Crystal  Space group  Case  Method  Remark  Result
adsorbate-free Si(100) with p(2×2) dimer buckling  -  Ge2H6 adsorbed, slab cell with a surface area of 1.18 nm²  transition-state theory on optB88-vdW//r2SCAN+rVV10  not checked against measurements  activation energy for molecular desorption from the Arrhenius equation at 250 °C 0.68 eV; common logarithm of k_des in s⁻¹ for the molecularly adsorbed species leaving intact at 150 °C 7.9; common logarithm of k_des in s⁻¹ for the molecularly adsorbed species leaving intact at 250 °C 9.5; common logarithm of k_des in s⁻¹ for the molecularly adsorbed species leaving intact at 350 °C 10.5; common logarithm of k_des in s⁻¹ for the molecularly adsorbed species leaving intact at 450 °C 11.3
amorphous Ga-Zn oxide (Ga:Zn = 5:1)  -  Ga atom (neighbours O at 1.86, 1.91, 1.93, 1.99 and 2.18 Å; nearest metal Ga at 3.01 Å; 4.44 Å from the defect) at an O vacancy (charge +1; the missing O was bonded to 3 Ga; nearest metals Ga at 1.7 Å, Ga at 1.9 Å, Ga at 2.1 Å, Ga at 2.8 Å and Zn at 3.1 Å)  LAK on r2SCAN geometries  not checked against measurements; a learned potential made the glass; the isotropic part lacks core polarization; this form is never the stable one in HSE06  isotropic hyperfine coupling a_iso of gallium-69 75.1 MHz; ⁶⁹Ga principal hyperfine coupling (smallest in magnitude) 72.6 MHz; ⁶⁹Ga hyperfine principal value (intermediate in magnitude) 72.8 MHz; largest-magnitude principal component of the gallium-69 hyperfine interaction 79.8 MHz
generalized stacking fault at half of the 1/6[112̄] displacement on (111) in a random fcc Ag₀.₉₁₇Zn₀.₀₈₃ alloy  -  neglecting segregation  PBEsol on r2SCAN geometries  not checked against measurements  GSF energy 110 mJ/m²
the gas-phase dissociative ionization e⁻ + Ni(MeCp)2 → Ni(MeCp) + MeCp⁺ + 2 e⁻  -  -  B2GP-PLYP-D3(BJ)//ωB97X-D3(BJ)  not checked against measurements; a ground state's spin is unsure  thermodynamic energy threshold E_thr at 0 K 10.94 eV
InGaZnO4  P2/m  Ga on Zn's site next to a vacancy of In, Ga and Zn ordered in rows, charge -1, spin 1/2, on the In site with 6 O at a mean 2.19 Å, about Cs symmetry, nucleus: In with 6 O at 2.11 to 2.29 Å, 3.97 Å from the atom with the most spin, mean of 2 alike  r2SCAN on HSE06 geometries  the isotropic part lacks core polarization  A_iso(¹¹⁵In) -8.48 MHz; axial component of the ¹¹⁵In hyperfine tensor, (A∥ − a_iso)/2 0.23 MHz
Ir  Fm-3m  interstitial Cl, most stable site, Cl next to 4 Ir  r2SCAN  -  minimum Cl-Ir distance 2.08 Å; distance between the Cl atom and the closest Ir site of the perfect lattice 1.67 Å
solid In(C5H15N2Si)3 (C5H15N2Si has SMILES CN(C)[N-][Si](C)(C)C)  -  molecular crystal, space group P-1, 4 formula units per primitive cell  PBE0-D4//rev-vdW-DF2  the same calculation in rev-vdW-DF2 missed its lab check on differences between like compounds  magnitude of the static lattice energy (vibrations neglected) 111.0 kJ mol⁻¹; sublimation enthalpy at 298 K, estimated as the static lattice energy magnitude minus 2RT 106.0 kJ mol⁻¹; D4 London dispersion contribution to the sublimation energy (no vibrations) 130.7 kJ mol⁻¹
clean (111) facet of Cu  -  reaction MoCl5 → MoCl5* (between the inhibitors) at a full inhibitor layer of acetic acid (bound by AcOH → C2H3O2* + ½ H2; 6.7 per nm²), less one molecule per cell,, slab cell with a surface area of 1.48 nm²  r2SCAN+rVV10  not checked against measurements; the adsorbed precursor is ionized, so this holds only at about one per cell; the inhibitors move aside, over an unknown barrier; the top may be a constrained point on the way into the layer  activation barrier from the adsorbed state 0.19 eV